DFT results

We ran RPBE//rev-vdW-DF2 on loss of one Cl atom from adsorbed SiCl2F2 to the surface, forming SiClF2* and Cl*, on Si-terminated TiSi2 (C54) (111) (remark: the reactant is unbound in this method, so this means little) and found that its barrier height from the adsorbed reactant to the transition state is 0.87 eV.
We ran harmonic transition-state theory on r²SCAN+rVV10//rev-vdW-DF2 on the reaction WOF3* → WOF2* + F* on W(110) (remark: the same calculation in rev-vdW-DF2 missed its lab check on barriers) and found that its log10 of the forward rate constant in s⁻¹ at 200 °C is 4.3, its log10 of the forward rate constant in s⁻¹ at 300 °C is 5.8, its log10 of the forward rate constant in s⁻¹ at 400 °C is 6.9 and its log10 of the reverse reaction rate per site in s⁻¹ at unit coverages and 300 °C is 6.7.